- reaction Ru(cymene)(chd)* → Ru(cymene)* + chd* on Ru(0001), chd: 1,3-cyclohexadiene, cymene: p-cymene: rev-vdW-DF2 (remark: this method puts whole depositions too far uphill) reaction energy E_rxn, non-interacting separate adsorbates -2.46 eV